Relaxed structures from a DFT study of interstitial O near the interface of amorphous Al2O3 on amorphous SiO2

They can include metastable forms and reference structures, such as a clean host or a free molecule. Learned potentials proposed many of the starting structures, and made any amorphous part.

A periodic cell (Al52O149Si35, charge -2), relaxed in HSE06:
236
Lattice="11 0 0 0 11 0 0 0 24.3453" pbc="T T T"
Al 5.487 0.922 0.232
Al 2.573 2.752 0.206
Al 2.24 8.753 0.164
Si 7.122 7.349 0.336
O 1.017 1.96 0.365
O 3.205 5.982 0.434
O 4.069 8.928 0.396
Si 8.88 5.129 0.498
O 4.143 2 0.582
Al 5.997 4.818 0.735
Al 10.636 2.912 0.949
O 1.773 10.222 0.917
Al 0.387 0.337 0.957
O 7.672 4.316 1.24
Al 9.918 7.726 1.181
O 8.179 8.326 1.16
O 6.178 6.495 1.349
O 9.725 1.493 1.378
O 9.601 6.029 1.697
O 1.921 7.883 1.658
O 5.387 0.149 1.842
O 2.646 3.435 1.868
Al 2.64 6.361 2.032
Al 4.549 9.606 2.045
O 5.439 3.957 2.118
Al 4.211 2.779 2.266
O 0.038 3.711 2.476
O 10.597 8.543 2.498
O 5.897 8.583 2.622
Al 8.607 1.298 2.692
Al 7.602 9.131 2.704
Al 1.382 9.337 2.676
O 0.486 10.968 2.745
O 7.697 10.829 2.919
O 7.14 2.239 3.117
Al 7.079 4.063 3.107
Al 10.202 5.122 3.127
O 1.569 5.579 3.234
O 3.225 9.777 3.179
Al 1.656 3.739 3.309
O 3.857 6.617 3.313
Al 5.59 6.933 3.448
Al 6.007 0.857 3.491
O 4.446 1.871 3.75
O 8.719 4.385 3.766
O 8.493 8.241 3.907
Al 0.287 0.93 4.139
O 9.612 1.49 4.115
O 6.298 5.388 4.063
O 1.547 2.136 4.213
Al 10.345 7.962 4.244
O 1.059 8.622 4.383
O 3.029 4.032 4.468
O 10.258 6.206 4.474
O 5.512 10.514 4.573
Al 2.939 5.797 4.716
Al 3.825 10.099 4.818
Al 3.175 2.301 5.091
O 5.983 7.657 5.107
Al 9.108 5.051 5.513
Al 7.703 8.047 5.472
Al 9.23 2.327 5.602
O 0.219 10.879 5.572
O 3.003 0.451 5.652
O 10.504 3.557 5.669
O 3.489 8.627 5.721
O 6.593 1.366 5.905
Al 6.161 5.859 5.934
O 7.957 6.364 5.94
Al 1.764 8.312 5.943
O 4.245 5.94 5.955
O 7.998 9.769 5.985
O 8.101 3.542 6.135
O 1.761 6.549 6.067
O 10.062 8.361 6.125
Al 6.482 10.664 6.105
Al 9.679 10.253 6.461
Al 1.592 0.129 6.654
O 9.394 1.069 6.799
O 3.338 2.946 6.781
O 5.794 4.268 6.832
Al 6.715 2.784 6.897
Al 4.704 7.922 6.926
O 5.619 9.518 7.058
O 9.905 5.495 7.173
Al 4.123 4.616 7.286
Al 10.674 3.954 7.356
O 1.601 9.494 7.356
Al 9.854 7.205 7.513
O 6.017 6.801 7.573
O 1.151 1.409 7.755
O 1.319 4.253 7.771
Al 1.65 5.975 7.773
O 9.919 10.242 8.24
Al 10.394 1.113 8.347
Al 2.346 2.85 8.311
O 3.302 5.985 8.304
O 0.419 7.116 8.424
O 9.931 2.888 8.533
O 8.527 7.79 8.549
O 3.895 8.69 8.5
O 6.451 2.337 8.568
Al 5.522 9.585 8.843
O 7.136 10.537 8.922
O 4.046 3.808 9
Al 2.37 9.354 8.986
Al 7.025 6.652 9.114
O 7.616 4.594 9.217
Al 8.55 9.514 9.177
O 4.824 0.154 9.41
Al 5.912 3.86 9.495
Al 6.441 1.012 9.837
Al 8.799 3.409 9.801
O 6.124 8.198 9.821
O 2.311 10.849 9.926
O 1.739 2.732 9.985
Al 3.6 5.388 10.066
O 5.5 5.55 10.111
O 10.761 0.859 10.174
O 1.579 5.505 10.197
Al 0.586 6.962 10.2
O 8.302 1.639 10.349
O 1.802 8.264 10.34
Al 1.479 1.202 10.818
O 8.931 10.042 10.795
O 5.881 2.719 10.924
Al 3.98 10.885 10.938
Si 9.371 0.544 11.015
O 10.009 4.027 11.001
O 7.61 6.705 10.995
O 10.171 7.355 11.044
O 3.891 6.886 11.169
Al 5.749 7.134 11.221
Al 1.32 4.008 11.252
O 5.78 0.17 11.571
O 3.201 4.217 11.618
Si 2.867 8.051 11.618
O 3.664 9.392 11.796
O 3.029 1.027 11.942
Si 8.87 7.098 11.947
O 7.765 3.94 12.124
O 0.807 2.214 12.267
Si 6.421 3.128 12.403
Si 9.307 4.344 12.456
O 9.623 0.865 12.568
O 0.861 4.963 12.679
O 1.935 7.461 12.795
O 5.891 7.778 12.842
O 9.239 5.855 12.938
O 8.466 8.25 13.014
Si 6.068 0.358 13.152
Si 3.716 4.124 13.157
O 5.342 4.088 13.155
O 6.778 1.818 13.291
Si 10.57 1.956 13.302
Si 3.245 1.174 13.557
O 9.805 3.335 13.601
Si 1.645 6.036 13.554
Si 7.016 8.512 13.701
O 6.869 10.14 13.808
O 4.655 0.505 13.933
O 3.214 2.754 13.894
O 3.09 5.375 13.988
O 2.166 0.308 14.385
O 10.877 1.364 14.766
O 0.733 6.46 14.802
O 6.99 7.963 15.239
Si 1.054 0.583 15.517
Si 0.054 6.549 16.229
O 0.532 10.246 16.223
O 9.889 5.446 16.466
O 10.381 7.998 16.506
O 1.696 1.493 16.656
Si 6.9 7.946 16.835
O 1.221 6.319 17.309
O 5.47 7.372 17.346
Si 10.788 9.329 17.317
O 7.171 9.495 17.345
O 7.866 6.798 17.45
O 8.22 1.266 17.562
O 1.795 3.787 17.71
Si 8.88 5.585 17.73
O 8.2 4.095 17.912
Si 1.87 2.229 18.049
O 3.253 8.324 18.025
O 9.549 10.091 18.001
Si 8.054 10.679 18.066
Si 1.921 5.273 18.293
O 3.484 5.71 18.337
Si 4.289 7.13 18.392
Si 8.037 2.598 18.538
O 0.726 8.917 18.558
O 3.316 1.878 18.683
O 9.747 6.116 19
O 0.781 1.697 19.144
O 6.538 2.356 19.136
Si 2.224 8.924 19.107
O 2.618 10.44 19.382
O 7.376 10.889 19.538
O 1.113 5.246 19.702
O 9.073 2.514 19.799
Si 3.359 0.77 19.862
O 4.771 7.227 19.952
O 4.882 0.425 20.12
Si 6.359 1.043 20.093
Si 10.681 5.767 20.285
O 2.381 7.998 20.423
Si 0.853 1.45 20.767
O 2.449 1.314 21.108
O 9.713 4.748 21.078
Si 9.622 3.168 21.192
Si 3.714 7.453 21.183
O 0.021 0.195 21.312
O 0.059 6.844 21.384
O 0.153 2.715 21.465
O 6.577 1.525 21.591
O 10.026 8.996 22.037
O 3.481 6.149 22.087
O 4.296 8.654 22.092
O 8.564 0.157 22.428
O 8.672 2.761 22.419
Si 10.057 10.541 22.468
Si 0.077 7.895 22.599
Si 7.712 1.493 22.729
O 1.571 8.392 22.972
O 2.708 3.894 23.288
Si 3.63 5.205 23.419
Si 5.034 9.165 23.402
O 5.287 10.714 23.368
O 5.198 4.798 23.584
O 6.356 8.258 23.627
O 8.035 6.207 23.939
O 10.507 7.342 23.993
O 10.558 10.626 23.963
O 7.015 1.632 24.165
O 9.981 4.153 24.283

A periodic cell (Al52O149Si35, charge -2), relaxed in HSE06:
236
Lattice="11 0 0 0 11 0 0 0 24.3453" pbc="T T T"
Si 7.226 7.457 0.138
Al 2.427 8.8 0.063
Al 5.393 0.962 0.177
Al 2.593 2.9 0.177
O 4.256 8.755 0.289
O 1.081 2.022 0.354
Si 8.932 5.209 0.43
O 3.134 6.107 0.384
O 4.175 2.167 0.548
O 2.437 10.449 0.619
Al 6.008 4.972 0.675
Al 0.934 0.299 0.796
Al 10.585 2.886 0.873
O 6.206 6.666 1.083
O 8.191 8.432 1.093
O 9.515 1.604 1.183
O 7.676 4.438 1.151
Al 9.922 7.816 1.197
O 9.613 6.106 1.645
O 2.032 8.076 1.643
O 5.248 0.17 1.775
O 2.695 3.628 1.812
Al 4.378 9.636 1.913
Al 2.571 6.426 1.999
O 5.471 4.162 2.118
Al 4.253 2.96 2.211
O 0.005 3.635 2.417
Al 8.528 1.341 2.537
O 10.647 8.585 2.534
O 0.715 10.937 2.544
Al 7.474 9.168 2.64
O 5.75 8.64 2.685
Al 1.413 9.268 2.848
O 7.561 10.89 2.776
Al 10.386 5.216 2.996
O 1.33 5.615 2.982
O 7.112 2.318 3.123
Al 7.12 4.189 3.056
Al 1.612 3.758 3.214
O 3.215 9.818 3.234
Al 5.955 0.897 3.314
O 3.769 6.639 3.372
Al 5.513 7.086 3.642
O 4.463 2.018 3.676
O 8.799 4.447 3.662
O 8.388 8.302 3.824
Al 0.35 0.949 3.941
O 9.627 1.406 3.918
O 1.677 2.084 3.966
O 6.396 5.568 4.084
Al 10.283 8.051 4.24
O 10.217 6.309 4.345
O 2.869 4.136 4.457
O 1.072 8.59 4.462
O 5.53 10.809 4.671
Al 3.008 5.836 4.833
Al 3.873 10.223 4.824
Al 3.176 2.361 5.014
Al 9.1 5.215 5.31
O 6.041 7.789 5.263
Al 9.344 2.373 5.367
O 10.803 3.305 5.425
O 0.248 10.948 5.428
Al 7.903 8.257 5.533
O 2.992 0.526 5.647
O 3.566 8.721 5.714
O 9.818 8.542 5.932
O 7.931 10.038 5.916
O 8.262 3.626 6.001
O 4.338 5.948 5.974
Al 6.249 6 6.034
Al 1.859 8.336 5.976
O 8.067 6.502 6.074
O 1.855 6.584 6.112
Al 6.447 10.898 6.236
Al 9.653 10.383 6.336
Al 1.551 0.161 6.589
O 9.415 1.201 6.662
O 6.462 1.528 6.652
O 3.402 3 6.711
O 10.191 5.414 6.752
O 5.929 4.398 6.88
Al 4.831 8.097 6.898
Al 7.001 3.059 7.096
Al 10.84 3.848 7.053
O 5.649 9.681 7.161
Al 4.222 4.602 7.296
O 1.584 9.515 7.333
O 6.034 6.937 7.641
O 1.157 1.444 7.71
O 1.381 4.204 7.723
Al 9.504 6.71 7.712
Al 1.623 5.926 7.785
O 9.955 10.433 8.122
Al 10.364 1.243 8.281
Al 2.395 2.819 8.257
O 9.943 3.038 8.364
O 3.304 5.859 8.352
O 8.526 8.052 8.43
O 0.242 6.891 8.459
O 3.89 8.73 8.484
O 8.429 5.617 8.711
O 7.188 3.232 8.919
Al 5.527 9.589 8.936
O 4.1 3.64 8.984
Al 2.344 9.34 8.97
Al 7.18 6.973 9.073
Al 8.734 9.639 9.131
O 7.172 10.449 9.182
Al 8.789 4.003 9.315
O 4.893 0.126 9.637
Al 5.688 3.657 9.804
O 1.805 2.698 9.944
O 6.029 8.158 9.906
O 2.287 10.812 9.943
O 10.69 0.977 10.133
Al 3.562 5.34 10.113
O 1.601 5.426 10.238
Al 0.536 6.851 10.21
O 5.478 5.32 10.316
O 1.773 8.168 10.267
Al 6.523 0.628 10.409
O 9.318 9.838 10.749
Al 1.43 1.193 10.765
O 9.63 4.11 10.844
O 8.134 1.212 10.876
O 7.596 6.704 10.969
Al 3.885 10.788 11.045
Si 9.478 0.372 11.129
O 5.752 2.396 11.069
O 10.181 7.232 11.136
O 3.87 6.828 11.157
Al 1.397 3.92 11.284
Al 5.745 7.001 11.255
Si 2.792 7.951 11.592
O 3.205 4.117 11.68
O 3.528 9.303 11.866
O 5.673 10.887 11.859
O 2.957 0.95 12.02
Si 8.842 7.036 11.977
O 0.795 2.303 12.167
O 7.446 3.928 12.192
Si 9.021 4.262 12.331
Si 6.294 2.911 12.555
O 10.001 0.583 12.652
O 0.794 4.869 12.661
O 1.854 7.339 12.745
O 9.075 5.739 12.94
O 5.877 7.622 12.901
O 8.424 8.209 13.025
Si 10.614 1.959 13.256
O 5.193 3.813 13.33
Si 3.592 3.995 13.263
Si 5.958 0.189 13.419
O 9.589 3.174 13.361
O 6.72 1.634 13.458
Si 1.544 5.948 13.55
Si 3.119 1.074 13.642
Si 6.991 8.355 13.782
O 2.994 2.652 13.977
O 2.98 5.285 14.034
O 4.526 0.45 14.123
O 6.748 9.963 14.062
O 2.011 0.19 14.406
O 10.986 1.676 14.801
O 0.63 6.403 14.785
O 7.074 7.747 15.289
Si 0.957 0.636 15.545
Si 10.993 6.525 16.233
O 0.201 10.376 16.17
O 9.821 5.439 16.502
O 10.358 7.991 16.495
O 1.745 1.363 16.73
Si 6.894 7.855 16.875
O 1.171 6.286 17.3
O 5.434 7.286 17.285
Si 10.704 9.342 17.3
O 7.12 9.432 17.334
O 8.208 1.197 17.636
O 7.829 6.752 17.605
O 1.733 3.746 17.681
Si 8.869 5.546 17.813
O 3.243 8.297 17.947
O 8.225 4.039 17.996
Si 1.872 2.203 18.075
O 9.467 9.968 18.109
Si 7.994 10.599 18.107
Si 1.882 5.234 18.272
O 3.444 5.668 18.287
Si 4.251 7.085 18.333
O 0.767 9.01 18.453
Si 8.059 2.538 18.615
O 3.323 1.937 18.742
O 9.775 6.093 19.047
Si 2.252 8.963 19.024
O 0.782 1.684 19.175
O 6.569 2.312 19.234
O 2.701 10.465 19.298
O 7.309 10.789 19.569
O 1.126 5.215 19.711
Si 3.374 0.789 19.886
O 9.1 2.452 19.871
O 4.743 7.207 19.882
O 4.879 0.468 20.229
Si 6.385 0.989 20.175
Si 10.708 5.739 20.331
O 2.376 8.055 20.357
Si 0.856 1.437 20.795
O 2.444 1.273 21.136
O 9.729 4.719 21.109
Si 3.711 7.503 21.117
O 0.022 0.183 21.332
Si 9.639 3.141 21.255
O 0.096 6.811 21.437
O 0.175 2.696 21.519
O 6.72 1.384 21.665
O 3.463 6.223 22.041
O 4.364 8.696 21.981
O 10.088 8.989 22.109
O 8.697 2.751 22.492
Si 0.163 7.889 22.633
Si 10.184 10.521 22.572
O 8.71 0.149 22.724
Si 7.785 1.462 22.865
O 1.672 8.393 22.926
O 2.65 4.008 23.235
Si 5.13 9.187 23.288
O 5.214 10.755 23.32
Si 3.588 5.305 23.386
O 6.549 8.408 23.39
O 5.136 4.851 23.566
O 8.187 6.313 23.811
O 10.894 10.554 23.998
O 10.656 7.413 24.073
O 6.96 1.638 24.224
O 10.042 4.225 24.245

A periodic cell (Al52O149Si35, charge +2), relaxed in HSE06:
236
Lattice="11 0 0 0 11 0 0 0 24.3453" pbc="T T T"
Al 2.372 8.417 0.002
Al 5.375 1.001 0.082
Al 2.493 2.873 0.097
O 2.884 6.326 0.183
Si 7.127 7.423 0.25
O 4.166 8.729 0.337
O 1.025 1.946 0.366
Si 8.907 5.171 0.439
O 4.064 2.122 0.476
Al 6.004 4.823 0.549
O 2.324 10.307 0.577
Al 0.81 0.215 0.743
Al 10.523 2.82 0.871
O 7.647 4.363 1.146
O 6.062 6.549 1.176
Al 9.873 7.759 1.183
O 8.112 8.308 1.243
O 9.503 1.515 1.254
Al 3.796 10.068 1.535
O 5.156 0.183 1.706
O 2.624 3.644 1.747
O 9.551 6.053 1.693
O 1.865 7.999 1.656
Al 2.396 6.336 1.9
O 5.428 4.071 2.02
Al 4.17 2.909 2.132
O 10.927 3.569 2.436
O 0.623 10.86 2.518
Al 8.507 1.272 2.596
O 10.549 8.48 2.582
Al 7.472 9.074 2.818
Al 1.284 9.185 2.837
O 7.525 10.822 2.817
Al 5.436 6.752 2.902
Al 7.09 4.085 2.951
Al 10.333 5.16 3.026
O 1.22 5.563 2.979
O 7.068 2.253 3.1
O 5.907 8.396 3.069
O 3.085 9.87 3.136
Al 5.922 0.836 3.229
Al 1.544 3.705 3.162
O 3.684 6.455 3.164
O 4.367 1.957 3.603
O 8.726 4.376 3.65
Al 0.291 0.856 3.91
O 6.29 5.531 3.912
O 9.603 1.42 4.017
O 1.518 2.081 4.056
O 8.479 8.374 4.082
Al 10.256 7.934 4.291
O 2.8 4.07 4.393
O 10.225 6.186 4.502
O 1.019 8.509 4.475
Al 3.871 10.269 4.642
Al 2.987 5.764 4.727
O 5.553 10.805 4.653
Al 3.129 2.348 4.974
Al 9.031 5.059 5.285
O 0.257 10.851 5.425
Al 9.354 2.406 5.454
O 3.013 0.531 5.563
O 10.557 3.725 5.633
O 3.56 8.795 5.602
Al 6.155 5.869 5.721
Al 7.785 8.129 5.693
O 4.326 5.754 5.832
O 7.951 6.33 5.854
Al 1.886 8.325 5.95
O 8.218 3.602 6.075
O 7.977 9.939 6.11
O 1.912 6.577 6.16
O 6.083 7.66 6.207
O 9.973 8.395 6.169
Al 6.503 10.955 6.182
Al 9.697 10.404 6.375
Al 1.62 0.144 6.53
O 6.571 1.569 6.611
O 9.571 1.201 6.704
O 3.397 3.005 6.692
Al 4.704 8.488 6.89
O 5.979 4.498 6.956
Al 6.984 3.098 7.172
Al 4.258 4.552 7.245
O 5.586 9.957 7.236
Al 10.749 3.925 7.339
O 1.677 9.525 7.332
O 9.848 5.556 7.445
Al 10.102 7.402 7.605
O 1.268 1.423 7.683
O 1.373 4.27 7.77
Al 1.861 5.957 7.896
O 10.071 10.394 8.162
Al 10.572 1.158 8.303
Al 2.447 2.831 8.261
O 3.543 5.868 8.349
O 10 2.86 8.534
O 7.756 5.606 8.492
O 0.594 7.122 8.482
O 3.958 8.767 8.51
O 8.797 8.079 8.598
O 9.083 5.391 8.726
O 7.194 3.098 8.99
O 4.162 3.601 8.983
Al 2.405 9.403 9.012
Al 5.617 9.681 8.983
Al 8.831 9.746 9.225
O 7.256 10.476 9.281
Al 7.562 7.122 9.391
O 4.993 0.194 9.7
O 6.128 8.047 9.694
Al 8.799 3.033 9.823
O 1.847 2.732 9.946
Al 5.713 3.654 9.856
O 2.425 10.868 9.977
O 1.734 5.479 10.142
O 10.886 0.916 10.179
Al 3.67 5.36 10.165
Al 0.719 6.93 10.318
O 5.545 5.299 10.412
O 1.899 8.274 10.354
Al 6.593 0.738 10.451
O 8.396 1.425 10.634
Al 1.601 1.241 10.854
O 9.319 9.943 10.86
O 9.674 4.01 10.958
O 7.75 6.753 11.073
O 10.271 7.301 11.11
Al 4.009 10.848 11.123
Si 9.656 0.45 11.18
O 5.905 2.437 11.151
O 3.964 6.889 11.154
Al 1.478 3.959 11.281
Al 5.807 6.974 11.273
O 3.272 4.155 11.691
Si 2.926 8.027 11.668
O 3.715 9.351 11.918
O 5.858 10.952 11.897
O 3.061 1.002 12.067
Si 9.015 7.111 12.092
O 0.878 2.355 12.208
O 7.563 3.978 12.321
Si 9.143 4.305 12.47
O 0.841 5.008 12.537
O 9.991 0.737 12.706
Si 6.382 2.985 12.674
O 1.937 7.398 12.755
O 6.006 7.724 12.826
O 9.236 5.803 12.997
O 8.549 8.28 13.087
Si 3.639 4.037 13.302
Si 10.734 2.039 13.364
O 5.245 3.884 13.365
Si 6.088 0.241 13.485
O 6.855 1.688 13.509
O 9.747 3.279 13.527
Si 1.566 6.006 13.559
Si 3.209 1.109 13.715
Si 7.08 8.401 13.816
O 3.059 2.691 14.005
O 2.986 5.319 14.032
O 4.641 0.514 14.133
O 6.863 10.006 14.102
O 2.114 0.192 14.435
O 0.586 6.422 14.732
O 0.121 1.673 14.86
O 7.082 7.723 15.267
Si 1.057 0.59 15.61
O 0.256 10.327 16.143
Si 10.937 6.509 16.201
O 9.751 5.428 16.416
O 10.316 7.979 16.452
O 1.84 1.298 16.795
Si 6.861 7.832 16.866
O 1.132 6.232 17.229
O 5.38 7.284 17.204
Si 10.677 9.32 17.273
O 7.084 9.405 17.309
O 8.133 1.173 17.587
O 7.771 6.71 17.582
O 1.684 3.707 17.673
Si 8.811 5.495 17.747
O 8.165 3.994 17.925
O 3.18 8.281 17.897
O 9.439 9.982 18.04
Si 1.863 2.186 18.128
Si 7.954 10.581 18.076
Si 1.857 5.21 18.226
O 3.414 5.654 18.224
Si 4.205 7.078 18.261
O 0.708 8.968 18.445
Si 7.991 2.507 18.571
O 3.293 1.984 18.853
O 9.744 6.018 18.967
Si 2.208 8.972 18.976
O 0.744 1.64 19.19
O 6.51 2.276 19.215
O 2.651 10.484 19.208
O 7.284 10.764 19.55
O 1.124 5.239 19.677
O 9.045 2.426 19.824
O 4.712 7.223 19.812
Si 3.331 0.753 19.905
Si 6.327 0.945 20.139
O 4.832 0.386 20.228
Si 10.677 5.715 20.252
O 2.35 8.111 20.34
Si 0.795 1.334 20.799
Si 3.674 7.493 21.03
O 9.761 4.677 21.072
O 2.378 1.161 21.176
Si 9.596 3.108 21.197
O 10.971 0.058 21.328
O 10.982 6.832 21.344
O 6.624 1.348 21.649
O 0.083 2.565 21.551
O 3.362 6.18 21.904
O 4.32 8.586 22.035
O 9.87 8.929 22.157
O 8.599 2.812 22.433
Si 10.99 7.835 22.586
Si 10.074 10.468 22.552
O 8.655 0.204 22.729
Si 7.723 1.508 22.797
O 1.484 8.357 22.906
O 2.493 4.055 23.237
Si 3.428 5.352 23.278
Si 5.049 9.145 23.322
O 5.101 10.715 23.348
O 6.466 8.383 23.53
O 4.961 4.909 23.579
O 8.003 6.233 23.902
O 10.495 7.276 24.031
O 10.761 10.453 24.007
O 6.904 1.728 24.175
O 10.006 4.179 24.265

A periodic cell (Al52O148Si35), relaxed in r2SCAN:
235
Lattice="11 0 0 0 11 0 0 0 24.3453" pbc="T T T"
Al 2.171 8.808 0.078
Al 5.45 0.97 0.176
Al 2.506 2.792 0.184
Si 7.058 7.309 0.294
O 3.998 8.979 0.321
O 0.967 1.989 0.372
O 4.029 1.95 0.526
Si 8.9 5.14 0.47
O 3.228 5.998 0.454
Al 6.042 4.717 0.643
Al 0.329 0.372 0.936
O 1.725 10.266 0.878
Al 10.609 2.946 0.976
Al 9.896 7.741 1.064
O 8.135 8.297 1.082
O 7.72 4.286 1.24
O 9.688 1.528 1.399
O 6.15 6.427 1.358
O 1.847 7.916 1.578
O 9.571 6.063 1.695
O 5.362 0.226 1.825
O 2.632 3.459 1.894
Al 4.51 9.668 1.935
O 5.478 3.797 1.99
Al 2.58 6.413 1.997
Al 4.178 2.705 2.198
O 10.503 8.624 2.381
O 0.009 3.752 2.518
O 5.874 8.633 2.456
Al 7.6 9.127 2.614
Al 1.347 9.389 2.583
O 0.48 0.024 2.741
Al 8.621 1.274 2.734
O 7.685 10.812 2.924
Al 7.074 3.992 3.019
Al 10.128 5.15 3.143
O 3.199 9.858 3.088
O 7.161 2.204 3.21
Al 5.562 6.918 3.159
Al 1.653 3.821 3.332
O 1.53 5.659 3.262
O 3.81 6.68 3.283
Al 5.995 0.836 3.459
O 4.432 1.902 3.76
O 8.645 4.43 3.808
O 6.178 5.306 3.888
O 8.467 8.255 3.893
Al 0.328 0.983 4.14
Al 10.305 7.99 4.093
O 9.635 1.504 4.154
O 1.559 2.227 4.25
O 1.003 8.606 4.24
O 10.161 6.262 4.495
O 3.027 4.174 4.564
O 5.499 10.517 4.607
Al 2.87 5.946 4.705
Al 3.753 10.224 4.713
O 5.947 7.601 4.833
Al 3.191 2.392 5.106
Al 7.552 8.062 5.389
Al 9.249 2.369 5.624
Al 9.024 5.1 5.552
Al 6.059 5.79 5.581
O 3.261 8.805 5.629
O 0.3 10.896 5.568
O 3.03 0.554 5.662
O 10.476 3.64 5.698
Al 1.446 8.441 5.923
O 7.734 6.392 6.04
O 8.063 9.72 5.998
O 6.535 1.294 6.111
O 4.319 6.219 6.086
O 1.795 6.665 6.13
Al 6.49 10.583 6.142
O 8.069 3.545 6.163
O 10.365 8.417 6.178
Al 9.744 10.297 6.453
Al 1.647 0.196 6.684
O 9.441 1.098 6.811
O 3.354 3 6.819
O 5.78 4.365 6.764
Al 4.338 8.019 6.758
Al 6.686 2.805 6.935
O 5.764 9.142 6.968
O 9.85 5.576 7.183
Al 10.671 4.04 7.381
Al 4.143 4.598 7.368
O 1.589 9.578 7.417
Al 10.039 7.267 7.537
O 1.167 1.476 7.764
O 1.328 4.317 7.794
Al 1.751 6.02 7.828
O 9.983 10.267 8.236
Al 2.323 2.873 8.338
Al 10.427 1.162 8.373
O 3.404 5.962 8.372
O 3.881 8.665 8.42
O 0.518 7.116 8.507
O 6.507 2.387 8.636
O 9.947 2.942 8.558
O 8.721 7.754 8.627
Al 5.609 9.373 8.788
O 7.181 10.387 8.875
O 4.084 3.767 9.048
Al 2.378 9.389 9.007
Al 8.679 9.515 9.177
O 7.713 4.685 9.276
Al 7.585 6.526 9.413
O 4.921 10.981 9.37
O 6.213 7.792 9.543
Al 5.886 3.794 9.636
Al 6.503 0.922 9.839
Al 8.848 3.4 9.88
O 2.389 10.893 9.918
O 1.749 2.751 10.012
O 10.814 0.86 10.189
Al 3.618 5.32 10.194
O 8.349 1.588 10.334
O 1.654 5.49 10.256
Al 0.682 6.955 10.3
O 5.505 5.363 10.375
O 1.855 8.3 10.373
O 8.986 10.014 10.807
Al 1.541 1.213 10.857
Al 4.053 10.886 10.93
Si 9.435 0.518 11.043
O 5.909 2.639 10.994
O 10.082 4.03 11.052
O 3.939 6.913 11.133
O 7.753 6.701 11.151
Al 5.786 7 11.2
O 10.272 7.322 11.17
Al 1.325 3.983 11.324
O 5.87 0.141 11.546
Si 2.933 8.069 11.647
O 3.226 4.176 11.686
O 3.745 9.403 11.799
O 3.095 1.032 11.948
O 7.83 3.903 12.074
Si 9.011 7.09 12.135
O 0.849 2.208 12.302
Si 6.475 3.104 12.451
Si 9.363 4.311 12.522
O 9.677 0.83 12.591
O 0.887 4.963 12.731
O 5.982 7.819 12.733
O 2.001 7.439 12.796
Si 6.14 0.344 13.149
O 9.291 5.8 13.074
O 8.563 8.249 13.145
Si 3.767 4.098 13.227
O 5.401 4.067 13.203
O 6.868 1.793 13.313
Si 10.621 1.913 13.355
Si 3.296 1.147 13.581
O 9.823 3.276 13.647
Si 1.69 6.034 13.605
Si 7.049 8.507 13.717
O 6.944 10.133 13.797
O 4.719 0.48 13.905
O 3.263 2.724 13.947
O 3.136 5.366 14.03
O 2.217 0.271 14.394
O 10.939 1.326 14.805
O 0.758 6.505 14.811
O 6.914 7.936 15.224
Si 1.115 0.528 15.557
Si 0.03 6.539 16.229
O 0.56 10.188 16.226
O 9.863 5.424 16.395
O 10.336 7.979 16.501
O 1.763 1.424 16.701
Si 6.87 7.924 16.835
O 1.185 6.291 17.316
O 5.441 7.345 17.333
Si 10.759 9.304 17.319
O 7.149 9.474 17.337
O 7.849 6.772 17.412
O 8.195 1.248 17.556
O 1.726 3.75 17.705
Si 8.853 5.542 17.67
O 8.158 4.064 17.848
O 3.204 8.283 17.995
O 9.528 10.088 17.989
Si 1.844 2.202 18.09
Si 8.027 10.665 18.068
Si 1.9 5.238 18.287
O 3.466 5.667 18.311
Si 4.252 7.099 18.369
Si 7.995 2.586 18.52
O 0.676 8.88 18.57
O 3.281 1.911 18.776
O 9.739 6.041 18.938
O 6.492 2.336 19.109
Si 2.188 8.908 19.079
O 0.734 1.649 19.163
O 2.596 10.43 19.322
O 7.349 10.88 19.546
O 1.123 5.234 19.717
O 9.026 2.547 19.797
Si 3.322 0.738 19.894
O 4.74 7.214 19.931
Si 6.317 1.036 20.086
O 4.848 0.39 20.153
Si 10.672 5.768 20.235
O 2.342 7.999 20.407
Si 0.791 1.387 20.789
O 9.751 4.77 21.104
Si 3.686 7.48 21.15
O 2.384 1.22 21.153
Si 9.595 3.191 21.188
O 10.991 6.951 21.245
O 10.949 0.132 21.343
O 0.096 2.656 21.493
O 6.524 1.571 21.576
O 4.24 8.732 22.024
O 3.455 6.218 22.115
O 9.836 8.988 22.112
O 8.609 2.857 22.418
O 8.498 0.239 22.485
Si 10.973 7.901 22.529
Si 9.953 10.541 22.505
Si 7.649 1.59 22.719
O 1.445 8.461 22.919
O 2.655 3.951 23.291
Si 5.005 9.169 23.34
Si 3.613 5.239 23.411
O 5.388 10.693 23.378
O 5.18 4.799 23.537
O 6.248 8.155 23.579
O 7.958 6.144 23.922
O 10.458 7.217 23.904
O 10.456 10.592 24.015
O 6.928 1.787 24.151
O 10.023 4.184 24.275
